Computed values

- amorphous In-Ga-Zn oxide (In:Ga:Zn = 2:3:1), In atom (bonded to 4 O; 3.73 Å from the defect) at interstitial H (charge +1; as a hydroxyl; nearest metals Ga at 2.4 Å, In at 2.6 Å, In at 2.9 Å, Zn at 3.0 Å and Ga at 3.1 Å): r2SCAN meta-GGA (remark: not checked against measurements; a learned potential made the glass; includes a lasting rearrangement of the glass; without the cell's charged background, about 0.2 eV higher per unit of positive charge; with the core hole its sign may differ) initial-state indium 1s core-electron binding energy minus its mean value in the film without defects 0.49 eV, initial-state In 1s core-level binding energy shift relative to the same atom in the defect-free structure 0.07 eV
- Lu-doped wurtzite GaN with Lu on 16.7% of cation sites, (0001)-oriented film at -3% biaxial strain, single Ga40Lu8N48 special quasirandom structure, monodomain: r2SCAN+rVV10 clamped-ion piezoelectric coefficient e33 -0.99 C/m², relaxed-ion minus clamped-ion piezoelectric constant e33 1.59 C/m², clamped-ion elastic constant C33 444 GPa